* P6/mmm HfB2(10-11) on top of F-43m ScAuSn(110): r2SCAN+rVV10 with HSE06 band edges (remark: this method failed a lab check: a barrier's change between two metals on one substrate) electron barrier 0.275 eV, hole barrier -0.120 eV
* Pm-3m HoTl(110) on top of I4/mcm TlSe(211): r2SCAN+rVV10 with HSE06 band edges (remark: this method failed a lab check: a barrier's change between two metals on one substrate; 4f levels left out) electron barrier -0.0729 eV, hole barrier 0.596 eV
* Co(0001)–LaScO3(001) interface: r2SCAN+rVV10 with HSE06 band edges electron barrier 2.40 eV
* Fm-3m Ag(111) on top of Cmcm Ca3VN3(010): r2SCAN+rVV10 with HSE06 band edges (remark: this method failed a lab check: a barrier's change between two metals on one substrate) electron barrier 1.32 eV, hole barrier 0.587 eV